Experiment gives HfN (cubic, Fm-3m) a density of 13.9 g/cm³. When hexagonal HfN (P6₃mc, #186) is calculated with GGA-PBEsol, the mass density is 11.12 g/cc, the mean distance to the closest neighbouring atom is 2.097 Å, the a is 3.454 Å, the c is 5.564 Å and the minimum Hf–neighbor distance d_min is 2.097 Å.
When trigonal ordered Cd₀.₇₅Mg₀.₂₅S₀.₇₅Se₀.₂₅ (P3m1, #156) is calculated with GGA-PBEsol, the mass density is 4.468 g/cc, the mean distance to the closest neighbouring atom is 2.519 Å, the a is 4.138 Å, the c is 13.45 Å and the mean distance between the magnesium site and the 4 closest atoms is 2.506 Å.
We ran GGA-PBEsol on Ta2Ru2IrCo3 (C2/m) and found that its mass density is 14.70 g/cc, its mean distance to the closest neighbouring atom is 2.635 Å, its a is 9.096 Å, its lattice constant b is 5.325 Å, its c is 5.300 Å and its β (conventional cell) is 124.8 degrees.
When rhombohedral Al₃V₃As₈ (R3, #146) is calculated with GGA-PBEsol, the mass density is 4.062 g/cc, the mean distance to the closest neighbouring atom is 2.445 Å, the a is 12.28 Å, the c is 7.821 Å and the mean distance between the arsenic site and the 3 closest atoms is 2.467 Å.
When InGaTe2 (R3m) is calculated with PBE+D3(BJ), the mass density is 5.625 g/cc, the mean distance to the closest neighbouring atom is 2.697 Å, the a is 4.197 Å, the c is 25.53 Å and the mean distance between the tellurium site and the 3 closest atoms is 2.775 Å.
We ran GGA-PBEsol on cubic TiWCo₄ (F4̄3m, #216) and found that its mass density is 11.12 g/cc, its mean distance to the closest neighbouring atom is 2.440 Å, its a is 6.536 Å and its mean distance between the tungsten site and the 16 closest atoms is 2.740 Å.
Measurements on InS (orthorhombic, Pnnm) find a density of 5.2 g/cm³ (298 K). We ran PBE+D3(BJ) on InS (P63/mmc) (started as wurtzite) and found that its mass density is 4.524 g/cc, its mean distance to the closest neighbouring atom is 2.745 Å, its a is 4.755 Å, its c is 5.506 Å and its minimum In–neighbor distance d_min is 2.745 Å.
As measured, Y2CaSe4 (Yb3Se4 type) has a density of 4.47 g/cm³ (X-ray). When cubic Y₂CaSe₄ (Fd3̄m, #227) is calculated with GGA-PBE, the mass density is 4.077 g/cc, the mean distance to the closest neighbouring atom is 2.844 Å, the a is 12.03 Å and the mean distance between the calcium site and the 4 closest atoms is 2.828 Å.
When monoclinic CdZn₅O₆ (Cm, #8) is calculated with GGA-PBE, the mass density is 5.694 g/cc, the mean distance to the closest neighbouring atom is 2.010 Å, the a is 12.25 Å, the lattice constant b is 3.325 Å, the c is 7.922 Å and the β (conventional cell) is 104.7 degrees.
We ran GGA-PBE on L12 Pd₃Au (Pm3̄m, #221) and found that its mass density is 13.45 g/cc, its mean distance to the closest neighbouring atom is 2.825 Å, its a is 3.995 Å and its mean distance between the palladium site and the 12 closest atoms is 2.825 Å.
When trigonal Au₂Ag₂In (P3m1, #156) is calculated with GGA-PBEsol, the mass density is 13.47 g/cc, the mean distance to the closest neighbouring atom is 2.876 Å, the a is 2.970 Å, the c is 23.38 Å and the mean distance between the silver site and the 12 closest atoms is 2.924 Å.
Measurements on unstrained K3As (hexagonal, P63/mmc) find a density of 2.14 g/cm³ (calculated from crystal structure). We ran GGA-PBEsol on cubic K₃As (Fm3̄m, #225) (+1% biaxial strain in the (110) plane) and found that its mass density is 2.426 g/cc, its mean distance to the closest neighbouring atom is 3.476 Å, its distance from potassium to the closest atom in its first coordination shell is 3.473 Å, its maximum first-shell bond length around potassium is 3.519 Å and its εzz (z normal to the (110) plane) is -0.476 %.
We ran GGA-PBEsol on hexagonal TaWAl (P6̄m2, #187) and found that its mass density is 13.11 g/cc, its mean distance to the closest neighbouring atom is 2.673 Å, its a is 4.607 Å, its c is 2.700 Å and its mean distance between the tantalum site and the 11 closest atoms is 2.844 Å.
We ran GGA-PBEsol on CsKFCl (P4/mmm) and found that its mass density is 2.945 g/cc, its mean distance to the closest neighbouring atom is 2.961 Å, its a is 4.643 Å, its c is 5.922 Å and its mean distance between the potassium site and the 6 closest atoms is 3.176 Å.
When tetragonal TiGa (P4/nmm, #129) is calculated with r²SCAN, the mass density is 5.994 g/cc, the mean distance to the closest neighbouring atom is 2.820 Å, the a is 2.837 Å, the c is 8.095 Å and the mean distance between the gallium site and the 12 closest atoms is 2.840 Å.
Experimentally, Ta2O5 (phase not stated) has a density of 8.2 g/cm³ (given as specific gravity). When orthorhombic Ta₂O₅ (Cmmm, #65) (started as P2/m) is calculated with GGA-PBEsol, the mass density is 7.584 g/cc, the mean distance to the closest neighbouring atom is 1.936 Å, the a is 3.845 Å, the lattice constant b is 13.02 Å, the c is 3.866 Å and the minimum Ta–neighbor distance d_min is 1.903 Å.